Computed values

TASK run on Tl2MgSiTe4 [No. 121] finished: electron effective mass m* = 0.47 mₑ